4H-SiC [P6_3mc, hexagonal], Cl atom occupying a C lattice site adjacent to a Sc atom occupying a Si lattice site (ClC–ScSi), minimum-energy configuration at every charge state
functional: DD-r2SCAN
remark: not checked against measurements
(+1/0) charge transition level above the VBM: 2.85 eV
pressure derivative of the (+1/0) level position above the valence-band maximum: 8 meV/GPa
pressure coefficient of E_C − ε(+1/0): -5 meV/GPa

In on Hf's site near the interface of amorphous HfO2 on amorphous InGaZn4O7, 2.6 Å into the amorphous HfO2 from interface 1, at a site bonded to 7 O
functional: TASK
remark: one site in one model; a metastable level in HSE06; includes a wider rearrangement of the stack; the same calculation in HSE06 missed its lab check
thermodynamic charge-state transition energy (0/-1) measured from the valence band top of amorphous InGaZn4O7: 0.40 eV

KTaO3 [Pm-3m, cubic], cubic perovskite structure, relaxed shear deformation along [110] on (001)
functional: r2SCAN meta-GGA
remark: past the first instability in r2SCAN
K-O bond length (most elongated bond of this type) under a shear strain of 49%: 3.511 Å

monoclinic HfO2, W atom occupying a Hf lattice site adjacent to a vacancy on the O sublattice (WHf–VO), charge -1, spin 3/2, on the O site with 3 Hf at a mean 2.08 Å, about C1 symmetry, nucleus: W with 5 O at 2.02 to 2.68 Å, part of the defect and with the most spin
functional: PBEsol on HSE06 geometries
remark: transition-metal guests' couplings missed their lab check; much of the isotropic part may be the PAW potential's error; the PAW potential made test molecules' isotropic parts too large; the orbital term is left out, and may be large; the isotropic part lacks core polarization
¹⁸³W isotropic hyperfine coupling constant: -45.0 MHz